Simulation summary

- clean Ti(0001) single-crystal surface, ordered monolayer of the amine C8H19N (R-NH2 → RNH2*, R = octyl), surface density 5.39 molecules per nm², 2 in each cell: rev-vdW-DF2 (remark: this kind of calculation missed its lab check; r2SCAN+rVV10's magnetism here may be an artefact; such changes were mostly too negative; without spin, though the layer may be magnetic; its size may be too small, as electrons may leak into the layer) change in work function on coating -2.93 eV
- w-AlN, Li-for-Al substitution complexed with an Y-for-Al substitution, minimum-energy configuration at every charge state: DD-r2SCAN (remark: not checked against measurements) relaxation volume (charge -1, Fermi level at the valence band top) 14.4 Å³, relaxation volume (charge -1, Fermi level at the conduction band bottom) 7.4 Å³, slope of the formation energy with tensile biaxial strain in the (001) plane (charge -1, Fermi level at the valence band top) -571 meV/%, slope of the formation energy with tensile strain under uniaxial stress along [100] (charge -1, Fermi level at the valence band top, minimum over orientations) -207 meV/%, slope of the formation energy with tensile strain under uniaxial stress along [100] (charge -1, Fermi level at the valence band top, maximum over orientations) -195 meV/%
- amorphous gallium-zinc oxide (1:1 Ga:Zn), O atom (bonded to 2 Ga and 1 Zn; 3.16 Å from the defect) at interstitial H (charge +1; as a hydroxyl; nearest metals Ga at 2.4 Å, Zn at 2.4 Å, Ga at 2.7 Å, Ga at 2.7 Å and Zn at 2.9 Å): HSE06 on r2SCAN geometries (remark: such values missed their lab check; a learned potential made the glass; includes a lasting rearrangement of the glass) quadrupole coupling C_Q of ¹⁷O 4.37 MHz
- α-Al$_{2}$O$_{3}$, Ga-for-Al substitution complexed with a Mg-for-Al substitution, charge +2, spin 3/2, about C1 symmetry, nucleus: O with 4 Al at 1.87 to 2.02 Å, 4.59 Å from the atom with the most spin: r2SCAN on HSE06 geometries quadrupole coupling eQVzz/h of ¹⁷O -1.05 MHz, net spin on the atom (in its Voronoi cell) 0.147 electrons
- Nb$_{2}$O$_{5}$ in the amorphous state, reaction Nb-O + H2 → Nb-H + H-O of one molecule with one Nb-O bond, scission of a representative 2 Å bond, with 6 O around the attacked niobium and 2 Nb subtending 163° at the leaving oxygen: r2SCAN on r2SCAN+rVV10 geometries (remark: the same calculation in r2SCAN+rVV10 missed its lab check on reaction energies; a learned potential made the glass; other bonds change too; the search is unsure in glasses with a metal; reducing the cations instead may be far more favourable; the attacked bond doesn't fully break) reaction energy (from the free gas and the empty glass, negative if favourable) 1.28 eV
- wurtzite GaN (space group P63mc), interstitial Ta, net spin 1 μB at charge +4 and 0 μB at charge +3, in a metastable form at charge +3: r2SCAN + one-dimensional multiphonon theory with HSE06 coupling (remark: the same atoms are lower as another defect; the repulsion is overstated; such values missed their lab check badly, and real capture can be far faster) direct multiphonon capture cross-section at 300 K (hole capture at charge +3) 5.6e-23 cm²
- SiH3N(CH3)2 adsorbed on Si-terminated TaSi2(10-12) precovered with 7.9 CH3 per nm², 1.53 nm² cell: rev-vdW-DF2 (remark: the surface itself rearranges; an adsorbed state may be short-lived; it may split as it lands; the layer has a lower arrangement that the search missed) C-N bond length within the adsorbate 1.46 Å, N-Si bond length within the adsorbate 1.74 Å, longest Si-H bond length within the adsorbate 1.50 Å
- ordered In$_{0.25}$Al$_{0.75}$P (space group P$\bar{4}$3m), K-for-In substitution, atomically ordered alloy, each species in equilibrium with its pure elemental phase: r2SCAN with HSE06 band edges + a polaron self-interaction correction (remark: not checked against measurements) formation energy with Fermi level in mid gap 3.65 eV, most stable charge with Fermi level in mid gap -1 e
- bare m-HfO$_{2}$($\bar{1}$11) surface with HBr added (10.7 per nm²), recoil ejection of H3O from the surface, non-covalently held H$_{3}$O, kicked as one body along the outward normal with 6.125 eV, O depth 1.57 Å from the topmost atom, 1.31 nm² cell, 0 K, one trajectory: r2SCAN molecular dynamics largest displacement in the slab (as the H3O comes clear) 0.69 Å
- reactant complex of the gas-phase ligand exchange Ti(N(CH3)2)3Cp + AlCl3 → Ti(N(CH3)2)3Cl + AlCpCl2, S = 0: ωB97X-D3(BJ) Al-C distance (bond that the reaction forms) 3.95 Å, Al-C Mayer bond order (bond that the reaction forms) 0.00
- YAG (Y$_{3}$Al$_{5}$O$_{12}$) (space group Ia$\bar{3}$d), Au-for-Y substitution: r2SCAN with HSE06 band edges (remark: such peaks were too low in GaN) emission peak if radiative (electron capture at charge 0) 2.45 eV
- Ni3Al (space group Pm-3m), I trapped at a vacancy of Al, I next to 12 Ni, including the vacancy's formation, I taken from I2 gas, removed Al referred to the pure element: r2SCAN+rVV10 on rescaled r2SCAN geometries (remark: not checked against measurements; run without spin, though r2SCAN would give the crystal moments) solution energy (without zero-point energy) 3.59 eV, solution energy (with zero-point energy from r2SCAN) 3.61 eV